Simulation summary

At the r2SCAN+D3(BJ) level, the neutral F self-interstitial in trigonal ZrP2O6F2 (P-3) (33-site supercell, all Δμ = 0 relative to the elemental phases) shows a formation energy E_f of 0.21 eV.

According to PBEsol, Si-site Tl (site 1 of 2) in orthorhombic B3Si (Imma) (1 in every 16 substituted) (remark: doubtful: the cell isn't fully relaxed) has a substitution energy of 2.82 eV.

At the PBEsol+D3 level, tetragonal SnCs2Cl2I2 (I4/mmm) shows a reciprocal of the direction-averaged inverse hole effective mass of 0.280 m0.

At the PBEsol level, trigonal CsGeBiBr6 (P312) shows an incompressibility of 11 GPa.

According to r2SCAN, the (001) surface of rock-salt SrS (Fm-3m) (14.9 Å film) has a valence band maximum below the vacuum level of 4.75 eV.

At the HSE06 level, triclinic SrSi7P10 (P1) shows a theoretical maximum gap around the Fermi energy of 1.357 eV and a theoretical E_gap (HOMO-LUMO) of 1.357 eV.

At the r2SCAN+D3(BJ) level, trigonal SbSe2 (P-3m1) shows a lattice parameter a of 3.846 Å, a lattice parameter c of 6.169 Å, a mass per unit volume of 5.878 g cm⁻³, a mean distance to the closest neighbouring atom of 2.774 Å and a mean layer spacing of 6.169 Å.

At the PBEsol level, a neutral vanadium vacancy defect (14-fold site) in rhombohedral V9Ti4 (R-3m) (periodic cell with 52 atoms) shows an average DOS within approximately ±0.4 eV of the Fermi level of 1.492 states/eV per atom.

At the PBEsol level, monoclinic Fe8CrGe3 (C2) (two widely spaced dopants) shows a lattice parameter a of 9.676 Å, a b of 8.804 Å, a lattice parameter c of 6.525 Å and a d_min(Cr–Cr) of 4.129 Å.

At the HSE03 level, TaIr5 (Cmmm) shows an average DOS within approximately ±0.2 eV of the Fermi level of 0.440 states/eV per atom.

According to HSE06, Ca4Ta4SO13 (Pmm2) (middle pair) has a lattice parameter a of 7.392 Å, a b of 7.656 Å, a lattice parameter c of 10.51 Å and a d_min(S–S) of 3.704 Å.

At the PBEsol level, Cd-site Re in tetragonal CdAs2 (I4122) (1 in every 8 substituted) (remark: doubtful: the moment doesn't fit the electron count, so bands are partly filled on this k-mesh) shows a cell spin magnetic moment of 0.502 μ_B and a maximum local spin moment of 0.216 μ_B.